compound  symmetry  system  functional  result
Gd2 H3 O3 Y1  Imm2  temperature: 300  Boltzmann equation in r2SCAN  mean width of the phonons, as a share of their frequency, at 300 K by the Boltzmann equation in r2SCAN 1.31 %; share of the lattice thermal conductivity that is tunnelling between modes at 300 K by the Boltzmann equation in r2SCAN 1.12 %
O30 Te9 W1  R-3  -  r2SCAN  shear modulus 115 GPa; Young's modulus 254 GPa
Mg2GeSiN4  Pmn21  -  r2SCAN  computed least direct gap 3.07 eV
CaCuZnTa2N5  Cc  -  HSE06  net magnetic moment 0.0 μB per atom
As1 Be1 Ga1 Te1  R3m  -  r2SCAN  density 5.14 g/cm³; energy above competing phases 13 meV/atom; cohesive energy 3.39 eV/atom
LiMgMn2GeAs  P4mm  -  r2SCAN  shear modulus 35 GPa; Young's modulus 88 GPa
H1 N4 Ni1 Sc4  Immm  -  r2SCAN  formation energy -1.7 eV per atom
B6 Nb5 Ni2 Tc1  Amm2  -  PBEsol  phonon-limited resistivity at 300 K along the best direction 23.71 μΩ cm; ratio of the highest to the lowest resistivity by direction 1.79; phonon-limited resistivity at 77 K by Ziman's formula 3.06 μΩ cm; rise of the phonon-limited resistivity with temperature at 300 K 0.425 % per K; Drude lifetime of the electrons at 300 K 15.2 fs; plasma energy in PBEsol 3.20 eV